Computed values

## hydroxylated α-Al2O3(0001), with 15.3 bridging OH per nm², Al atom (bonded to 3 C, and to O of the surface) of intact adsorbed AlEt3, coverage 0.73 per nm²
r²SCAN ΔSCF on r²SCAN+rVV10 geometries results
remark: its lab check passed, but had no case like this; its calibration, in a metal, may not carry over
core-level Al 2p3/2 binding energy (from the vacuum level of the adsorbate-free surface, calibrated to one measured line): 76.64 eV

## the aqueous cleavage of the Si-Ge bond of Si(GeH3)3-GeH3 (a cluster model of SiGe) by OH⁻, 3 further explicit waters, etchant at 1 mol/L, associative path
LC-ωPBE-D3(BJ)/SMD//B3LYP-D4 results
remark: this method missed its lab check
Gibbs energy of the reactant complex relative to the separated reactants (25 °C): 29.6 kJ/mol
Gibbs energy of the first transition state relative to the separated reactants (Si-O forms, 25 °C): 65.9 kJ/mol
Gibbs energy of the first intermediate relative to the separated reactants (adduct, 25 °C): 53.2 kJ/mol
Gibbs energy of the second intermediate relative to the separated reactants (with the bond broken and a new group on the center, 25 °C): 55.0 kJ/mol
Gibbs energy of the third transition state relative to the separated reactants (H transfer, 25 °C): 57.8 kJ/mol
Gibbs energy of the product complex relative to the separated reactants (25 °C): -35.5 kJ/mol

## CCHCHCCO on Rh(211)
RPBE//rev-vdW-DF2 results
remark: the same calculation in rev-vdW-DF2 missed its lab check
formation energy (against CH4(g), H2O(g) and H2(g)): 7.28 eV

## H-precovered Si0.25Ge0.75(001)-(2×1), reaction site excepted, under −3.0% epitaxial strain to match Si, reaction Si2H6(g) → SiH3* + SiH3* (dissociative adsorption) at the two atoms of one dimer (bare Si and bare Si), surface supercell of 2.36 nm²
rev-vdW-DF2//r²SCAN+rVV10 results
remark: r2SCAN+rVV10 missed its lab check on barriers; one random arrangement of the alloy
activation barrier (from the adsorbed state): 0.44 eV
transition-state energy (relative to the separated reactants): 0.00 eV
reverse barrier: 2.35 eV
overall barrier (largest rise from any state to a later one): 0.44 eV

## α-cristobalite SiO2(101) surface with 4.9 single silanols/nm², etch step (*O)3Zr(OH) + HF(g) + H2O(g) → (*O)3ZrF + H2O(g) + H2O(g) (HF replacing OH, with H2O as the proton's relay; Zr in place of the reacting Si atom), in-plane cell area of 1.63 nm²
r²SCAN+rVV10 results
length of the new Zr-F bond in the product: 1.92 Å

## water-induced Si–C bond rupture in a low-κ organosilicate modeled as a Si(OSiH3)3-CH3 cluster in aqueous solution, model with 3 extra explicit waters, reacting associatively in pure water
ωB97M-V/SMD//B3LYP-D4 results
remark: this method missed its lab check; a structure keeps a stray imaginary mode
electronic energy of the intermediate relative to the separated reactants (adduct): 46.0 kJ/mol

## elementary step MoO2Cl2* → MoO2Cl* + Cl* on NH-covered Mo(110) with 7.1 preadsorbed NH per nm², A = 1.12 nm²
harmonic transition-state theory on rev-vdW-DF2 results
remark: this method missed its lab check on clean surfaces' barriers; the layer rearranges into a higher form than its reference, and a lower one may exist; an adsorbed state may be short-lived; it may split as it lands; the layer has a lower arrangement that the search missed; the search may have missed a lower arrangement of the layer; may be too fast, as any rise to the separated fragments isn't counted
log10 of the forward rate constant in s⁻¹ (200 °C): 10.0
log10 of the forward rate constant in s⁻¹ (300 °C): 10.5
log10 of the forward rate constant in s⁻¹ (400 °C): 10.9

## aqueous oxidation of the Ge-Ge bond of GeH2(GeH3)-GeH3 (a cluster model of germanium) by H2O2 with F⁻, 3 extra explicit H2O, preassociated etchant at 1 mol/L, concerted oxidation
ωB97M-V/C-PCM//B3LYP-D4 results
remark: this method missed its lab check; the change with temperature is unreliable; probably too high, as this functional overestimates saddles with a long O-O bond; ωB97M-V's barriers for Ge and SiGe are far above those from measured etch rates
log10 of the Eyring rate per bond in s⁻¹ (80 °C, 1 mol/L of preassociated etchant): -15.5

## ScAl7N8 (Cm), H on N's site, an ordered alloy, on the 4b site with 3 Al + 1 Sc neighbours at a mean 1.91 Å
hybrid DFT (HSE06) results
distance from the H atom to its nearest neighbour, Al (charge +2): 1.94 Å
displacement of the H atom from the lattice site (charge +2): 0.24 Å
distance from the H atom to its nearest neighbour, Al (charge +1): 1.79 Å
displacement of the H atom from the lattice site (charge +1): 0.66 Å
distance from the H atom to its nearest neighbour, Al (charge 0): 1.72 Å
displacement of the H atom from the lattice site (charge 0): 1.30 Å

## an O vacancy with added H near the interface of amorphous Al2O3 on bixbyite In2O3(001), 0.1 Å into the amorphous Al2O3 from interface 1
hybrid DFT (HSE06) results
remark: one site in one model; a nearby site is lower; a lower state of another sort isn't counted; a lower structure may be missing; the passivant doesn't stay bonded at the defect; not checked against measurements
binding energy (positive if bound) relative to a free H atom (charge +2 before and after): 2.72 eV
binding energy (positive if bound) relative to a free H atom (Fermi level at the VBM of bixbyite In2O3): 5.26 eV
binding energy (positive if bound) relative to a free H atom (Fermi level at mid-gap of bixbyite In2O3): 3.95 eV
binding energy (positive if bound) relative to a free H atom (Fermi level at the CBM of bixbyite In2O3): 3.00 eV

## monoclinic Al7BN8 (#8), Sb_B defect, ordered alloy, under the most favorable growth conditions for the defect, Δμ_Sb = 0 eV and Δμ_B = -1.72 eV relative to the elemental phases
r²SCAN with HSE06 band edges results
remark: the host itself is unstable; the chemical potentials are unsure; not converged with the cell's size; not checked against measurements
formation energy with Fermi level at valence band top (charge +2): -3.34 eV
formation energy with Fermi level at valence band top (charge +1): -0.65 eV
formation energy with Fermi level at valence band top (charge 0): 2.09 eV
formation energy with Fermi level at valence band top (charge -1): 6.40 eV
formation energy with Fermi level at valence band top (charge -2): 10.43 eV
formation energy with Fermi level in mid gap: 1.75 eV

## H3PO4-mediated Ge–O cleavage of Ge(OH)2F-OSiH3 in water (cluster model for the oxide of SiGe), explicit solvation by 3 further H2O, 1 mol dm⁻³ etchant, associative mechanism as an alternative to the lowest route found
ωB97M-V/C-PCM//B3LYP-D4 results
remark: this method missed its lab check
Gibbs energy barrier at 25 °C (largest rise from the reactants or any minimum reached first): 55.4 kJ/mol

## bare Ru(0001), reaction SiMe3(OMe) → SiMe3* + OMe* (SiMe3(OMe) = methoxytrimethylsilane), 1.01 nm² cell, gas at 10 Pa
transition-state theory on optB88-vdW//r²SCAN+rVV10 results
remark: r2SCAN+rVV10 missed its lab check on sticking probabilities; crowded by its periodic images; from a constrained structure, not a true saddle; the product can fall back, so it assumes a further step that takes 1 s; with estimated vibrations
log10 of the net rate per site in s⁻¹, ignoring competing reactions (150 °C): -3.0
log10 of the net rate per site in s⁻¹, ignoring competing reactions (250 °C): -5.2
log10 of the net rate per site in s⁻¹, ignoring competing reactions (350 °C): -6.7
log10 of the net rate per site in s⁻¹, ignoring competing reactions (450 °C): -7.8

## fluorinated (-111) surface of monoclinic HfO2 with 18.3 F atoms per nm², C atom (bonded to 2 H, C and S) of intact adsorbed EtSH, adsorption density 0.76 nm⁻²
HSE06 ΔSCF on r²SCAN+rVV10 geometries results
remark: not checked against measurements; the surface is metastable, as it has a lower form; a bond of the surface opens
core-level C 1s binding-energy shift (relative to C bonded to 2 H, C and S in gaseous EtSH): 0.03 eV

## Σ17(410)[001] symmetric tilt grain boundary of fcc gold
DFT (PBEsol) results
remark: not checked against measurements
work of separation: 1.92 J/m²

## organosilicate glass (SiCOH) with CH2 as a quarter of its bridges (modelled as Si32C16O48H32), one Ne atom, at one cell's bottleneck, in a ring of 7 Si and 7 O atoms, centred 2.46 Å from the nearest atom of the undisturbed glass, closest contact Ne to O 2.57 Å
r²SCAN on r²SCAN+rVV10 geometries results
remark: not checked against measurements; the glass is a bond-switching model
barrier to permeation (highest point of the easiest path through the glass, relative to the free gas): 0.17 eV
barrier to diffusion (highest point of the easiest path through the glass, relative to the lowest site): 0.21 eV

## zinc-blende aluminum arsenide, Zn_i defect, N_defect = 1e20 cm^-3, charge state +2, free-carrier scattering omitted
r²SCAN + T-matrix and Boltzmann transport results
remark: this method missed its lab check on dopants that give free carriers; the defect's scattering is probably a little low
lattice thermal conductivity at 300 K (free paths limited by boundaries to 20 nm): 6.53 W/(m K)
lattice thermal conductivity at 300 K (free paths limited by boundaries to 100 nm): 13.2 W/(m K)
lattice thermal conductivity at 300 K (free paths limited by boundaries to 1000 nm): 24.3 W/(m K)

## bare Mo(110) versus dried amorphous SiO2, with strained, exposed Si and 1.4 free OH per nm², initial uptake of MoOCl4 with no inhibitor, under 10 Pa of precursor
transition-state theory on rev-vdW-DF2//r²SCAN+rVV10 (no better than guessing on published processes) results
remark: this method missed its lab check on sticking probabilities; first steps on ideal surfaces, not a film's selectivity; one patch of a glass that a learned potential made; the slab has a lower form; this approach missed its lab check on selectivity; uptake on Mo(110) may be too high; uptake on dried SiO2 may be too high
log10 of the uptake rate on Mo(110) over that on dried SiO2 (250 °C): 0.0
log10 of the uptake rate on Mo(110) over that on dried SiO2 (400 °C): 0.0

## C (Fd-3m), interstitial Pd
DFT (r2SCAN) results
remark: this charge state isn't settled
Bader charge of the Pd atom (defect charge +2): 0.63 e
Bader charge of the Pd atom (defect charge +1): 0.59 e
Bader charge of the Pd atom (defect charge -2): 0.52 e

## gas-phase dissociation AlF3(PMe3) → AlF2(PMe3) + F
B2GP-PLYP-D3(BJ)//ωB97X-D3(BJ) results
remark: not checked against measurements
bond dissociation energy at 0 K: 7.08 eV

## amorphous MoO3 with 4.1 OH per nm² (a model of molybdenum's native oxide), tetrakis(ethylmethylamido)hafnium adsorbed, 1.46 nm² cell, gas at 10 Pa
transition-state theory on rev-vdW-DF2//r²SCAN+rVV10 results
remark: not checked against measurements; an electron probably moves on adsorption; one patch of a glass that a learned potential made
log10 of the equilibrium fractional coverage by the intact molecule, ignoring reactions (250 °C): 0.0

## amorphous InGaZnO4 cooled from the melt at 270 K/ps, Ga atom (bonded to 4 O; 2.37 Å from the defect) at interstitial H (charge -1; as a hydroxyl; nearest metals Ga at 2.4 Å, In at 2.6 Å, In at 2.6 Å, Zn at 3.0 Å and Ga at 3.2 Å)
DFT (r2SCAN) results
remark: such values missed their lab check; a learned potential made the glass; it may ionize in a larger cell; metals trap two of the electrons, and in HSE06 such forms are almost never as stable as charge +1; includes a lasting rearrangement of the glass
quadrupole coupling C_Q of ⁷¹Ga: 18.1 MHz
field-gradient asymmetry η: 0.82

## free-standing hexagonal BN monolayer with one B atom replaced by C
rev-vdW-DF2 results
remark: the electrons may not be bound; such values missed their lab check
transition level above valence band (0/-1): 4.68 eV
transition level relative to the vacuum level (0/-1): -1.29 eV

## pyridine(ads) on the bare (111) facet of Ir, associative (non-dissociative) adsorption at 0.98 nm⁻²
r²SCAN+rVV10 results
remark: this method missed its lab check
adsorption energy (negative if bound): -2.22 eV